Calculated properties

When Mo-site-doped 2H-MoS2 (P63/mmc) with an atomic ratio Fe/(Mo + Fe) of 4.17% (7.7×10²⁰ cm⁻³) (bulk layered host, neutral dopants in periodic supercell geometry, lattice held at undoped r2SCAN+rVV10 values, site sym. mm2, w/o SOC) is calculated with LAK on r2SCAN+rVV10 geometries (remark: not checked against measurements; another form is close in energy, and other methods may prefer it), the computed band centre of the majority-spin Fe d impurity band in the band gap above the VBM is 0.65 eV, the computed majority-spin in-gap Fe d level, bottom relative to E_VBM is 0.49 eV, the computed upper edge of the majority-spin iron d level in the band gap above the valence-band maximum is 0.80 eV, the majority-spin in-gap Fe d level occupation is 0.0 % and the share on Fe of the majority-spin Fe d level in the gap is 44 %.